- ordered Cd0.5Zn0.5S (space group Pmm2, orthorhombic), Se_S (next to 4 Cd), substituted fraction x = 1/12: WC (remark: doubtful: it includes the strain energy of another functional's geometry) energy of substitution 0.26 eV
- PtS (space group P42/m), Ca substituting for Pt (site 1 of 3), 1 in 16: DFT-PBEsol energy of substitution -1.71 eV
- 4H-Ge, Te_Ge (site 2 of 2), substituted fraction x = 1/72: BEEF-vdW (remark: doubtful: it includes the strain energy of another functional's geometry) energy of substitution 0.77 eV
- zinc-blende SiGe (space group F-43m), Re substituting for Si, 1 in 27: MACE-MPA-0 (machine-learned potential) energy of substitution 3.39 eV
- IrP2 (space group P21/c), Ni substituting for Ir, 1 in 12: DFT-PBEsol energy of substitution 1.68 eV
- BaPdSi3 (space group I4mm, tetragonal), Sn_Si (5-fold site), substituted fraction x = 1/15: PET-OMat-S (machine-learned potential) energy of substitution -0.09 eV
- TiAgCu4 (space group F-43m), Au substituting for Cu, 1 in 16: hybrid DFT (HSE06) energy of substitution -0.09 eV
- MgB4 (space group Pnma), Sr substituting for Mg, 1 in 8: DFT (r2SCAN) energy of substitution 0.41 eV
- ZrNb5N6 (space group P-6m2), C substituting for N (site 1 of 3), 1 in 24: GAM (remark: doubtful: it includes the strain energy of another functional's geometry) energy of substitution 1.15 eV
- Ca2SnO4 (space group Pbam, orthorhombic), Ge_Sn, substituted fraction x = 1/8: DFT (LDA) (remark: doubtful: it includes the strain energy of another functional's geometry) energy of substitution -0.04 eV
- RuCoAl2 (space group P4mm), Fe substituting for Co (site 3 of 3), 1 in 12: MACE-MPA-0 (machine-learned potential) energy of substitution 0.58 eV
- BeZn3Se4 (space group P-43m, cubic), S_Se, substituted fraction x = 1/16: MS-PBEl (remark: doubtful: it includes the strain energy of another functional's geometry) energy of substitution -0.19 eV
- Sc2Hf2Ir3 (space group R-3m), Pd substituting for Ir (11-fold site), 1 in 21: PET-OMAD-S (machine-learned potential) energy of substitution 0.64 eV
- TiNb8 (space group I4/mmm, tetragonal), Ta_Nb (next to 6 Nb and 2 Ti), substituted fraction x = 1/24: GAM energy of substitution 0.01 eV
- Hf3Sb (space group P1, triclinic), Sn_Sb, substituted fraction x = 1/8: optB88-vdW (remark: doubtful: it includes the strain energy of another functional's geometry) energy of substitution 0.43 eV
- Ga2AlAsSb2 (space group Pm, monoclinic), In_Ga (site 1 of 4), substituted fraction x = 1/8: PET-OMAD-S (machine-learned potential) energy of substitution 0.38 eV